First-principles data

At the GFN1-xTB (tight binding) level, stage-1 LiC6 (-1.5% biaxial strain in the (0001) plane) shows a lowest zone-center optical phonon frequency (negative if imaginary) of 184.8 cm⁻¹.
According to PET-OMAD-S (machine-learned potential), SnSi3 (P3m1) (on the lattice of GeSi3) has a lowest zone-center optical phonon frequency (negative if imaginary) of 11.03 cm⁻¹.